Calculated properties

C12H9ClMnN8 [P-1] was studied in r²SCAN+rVV10, where its largest magnetic moment from the spin density integrated over an atomic sphere equals 4.10 μ_B.
orthorhombic strontium copper fluoride (SrCuF4) [No. 36] was studied in r²SCAN+U, where its largest magnetic moment from the spin density integrated over an atomic sphere equals 0.80 μ_B and its ΔE (lowest non-altermagnetic order minus lowest altermagnetic order) equals -11 meV per magnetic atom.
Within r2SCAN meta-GGA, orthorhombic chromium manganese carbide (Cr2MnC2) [No. 63] is found to have a largest magnetic moment from the spin density integrated over an atomic sphere of 2.02 μ_B.
trigonal SrMoAsO6 [No. 149] was studied in r²SCAN+U, where its largest magnetic moment from the spin density integrated over an atomic sphere equals 0.55 μ_B.